With MACE-MPA-0 (machine-learned potential), we obtain for Ti2ZrHfO8 (I-4) (remark: doubtful: the cell and its end members may not have kept one structure) an alloy formation enthalpy from the I-42m parent compounds HfZr3O8 and HfTi3O8 of -60.37 meV per atom.